DFT results

[GGA-PBE] In2GaN3 (Cmc2_1), (100) facet, 5.2 Å thin film: surface formation energy = 1.44 J m⁻²
[GGA-PBE] Fe (iron) (Fm-3m), (001) facet, 6.8 Å thin film (remark: doubtful): largest local magnetic moment (spin contribution) = 2.649 μB
[GGA-PBE] ordered CdSe0.4Te0.6 (I-4m2), Sb substituting for Cd (Sb_Cd) (next to 4 Te), 10% Sb-doped: unit-cell parameter a = 4.558 angstrom, c-axis length = 33.14 angstrom, average nearest-neighbor distance at the 4-coordinate dopant site = 3.067 angstrom, relative change in mean atomic volume = 2.575 %
[DFT-LDA] PdSe (palladium(II) selenide) (P6_3/mmc), (10-10) facet, 9.9 Å thin film: density of states within about 0.2 eV of the Fermi energy = 0.566 states/eV per atom
[LAK] In3Al2N2As3 (Cm) (remark: doubtful: it includes the strain energy of another functional's geometry): ΔH_f = -0.37 eV per atom
[GGA-PBEsol] CuGaW2O8 (C2/c): m_e* = 1.85 m_0
[GGA-PBEsol] GeSi2O6 (C2), In substituting for Ge (In_Ge), 1 of 4 replaced: unit-cell parameter a = 8.916 angstrom, unit-cell edge length b = 4.919 angstrom, c-axis length = 5.562 angstrom, average nearest-neighbor distance at the 4-coordinate dopant site = 2.011 angstrom, relative change in mean atomic volume = 3.561 %
[HSE06@PBE] HfZrO4 (I41/a), (110) surface, 5.4 Å film: electron affinity (EA) = 1.66 eV
[SCAN] MoS2 (molybdenum disulfide), nanosheet: ionisation energy = 6.16 eV
[MS2] ordered CdSe0.5Te0.5 (P3m1) (remark: doubtful: it includes the strain energy of another functional's geometry): ΔH_f = -0.46 eV per atom
[GGA-PBE] beta-ruthenium tetraphosphide, (001) facet, 4.7 Å thin film: work function φ = 4.84 eV
[HSE03] ZrOSe (P2_13), (001) facet, 8.7 Å thin film: electron affinity (EA) = 2.85 eV
[PBE+D3(BJ)] Bi2Te3 (R-3m), sheet, 3 layers: ionisation energy = 4.90 eV [experiment: Bi2Te3 (R-3m): ionisation energy = 5.3 eV (photoemission threshold)]
[GGA-PBEsol] Co2GaAl2 (P3m1), (11-20) facet, 4.0 Å thin film: surface formation energy = 1.87 J m⁻²
[PW91] Y2AlGaO6 (R-3): hole effective mass (harmonic mean over directions) = 1.037 m_0
[GGA-PBE] CoAgAl (I4mm): unit-cell parameter a = 2.921 angstrom, c-axis length = 9.848 angstrom, mass density = 7.660 g cm⁻³, mean nearest-neighbour distance = 2.518 angstrom, shortest interatomic distance = 2.398 angstrom
[HSE06 hybrid DFT] Sc2PCl2I, sheet: ionisation energy = 4.97 eV
[vdW-DF-C09] L11 NiCu (R-3m), (10-10) surface, 5.7 Å film (remark: doubtful: it includes the strain energy of another functional's geometry): surface formation energy = 2.85 J m⁻²
[AM05] TiSiO4 (titanium orthosilicate) (F-43m): calculated band gap = 4.05 eV
[r²SCAN+D3(BJ)] SnPt3S2Se6 (P3m1): unit-cell parameter a = 3.708 angstrom, c-axis length = 21.79 angstrom
[rSCAN] KScHfSnO6 (Pm) (remark: doubtful): hole effective mass (harmonic mean over directions) = 3.652 m_0
[GGA-PBE] W4Se5Te3 (P3m1), Sb substituting for W (site 2 of 4), 1 in 12: calculated ε(lowest unoccupied) − ε(highest occupied) = 0.000 eV
[GGA-PBEsol] delafossite PdCoO2 (R-3m), neutral Co vacancy, 28-atom cell: average nearest-neighbor outward relaxation at the defect site = 0.093 angstrom, maximum host-atom displacement = 0.096 angstrom
[r2SCAN meta-GGA] Ti2N2O (Cc), (010) surface, 10.2 Å film: mean nearest-neighbour distance = 1.882 angstrom, slab thickness between the outermost nuclei = 9.453 angstrom, shortest interatomic distance = 1.832 angstrom